DFT results

| Compound | Space group | Case | Method | Remark | Energy of substitution [eV] |
|---|---|---|---|---|---|
| orthorhombic FeB₄ | Pnnm, #58 | Ni_Fe defect, 1 in 8 | PET-OMat-S (machine-learned potential) | - | 1.4 |
| orthorhombic Ir₂Si | Pnma, #62 | As_Si defect, 1 in 8 | OFR2 | doubtful: it includes the strain energy of another functional's geometry | 1.9 |
| orthorhombic GeSi₅ | Amm2, #38 | Ga_Ge defect, 1 in 12 | LDA | doubtful: it includes the strain energy of another functional's geometry | 0.3 |
| monoclinic Na₂YBiTe₄ | P2/m, #10 | Pb_Bi defect, 1 in 4 | HSE06 | doubtful: it includes the strain energy of another functional's geometry | 0.6 |
| tetragonal Sr₄Zn | I4/mmm, #139 | Cu_Zn defect, 1 in 5 | AM05 | - | 0.3 |
| CoTl2GeO6 | R3 | Sn substituting for Tl (site 2 of 2), 1 in 8 | r2SCAN | - | -2.2 |
| monoclinic Zn₂Sn₂PAs₃ | C2, #5 | S_P defect, 1 in 4 | LDA | doubtful | -0.1 |
| monoclinic Ba₂WO₃F₄ | Cc, #9 | P_O defect (site 2 of 3), 1 in 12 | PBEsol | - | 6.5 |
| tetragonal KTlTe₂ | I4/mcm, #140 | Pb_Tl defect, 1 in 8 | r2SCAN+rVV10 | doubtful | -0.1 |
| triclinic Pd₁₃B₂ | P1̄, #2 | Li_Pd defect (site 6 of 7), 1 in 26 | SevenNet-0 (machine-learned potential) | - | -0.7 |
| orthorhombic Ca₂Pd₄Ge₃Si | C222, #21 | Hf_Ca defect, 1 in 6 | PET-OMat-S (machine-learned potential) | - | 1.2 |
| orthorhombic La₂CuGa₄Al₃ | C222, #21 | Si_Ga defect (site 2 of 3), 1 in 12 | LDA | doubtful: it includes the strain energy of another functional's geometry | 0.6 |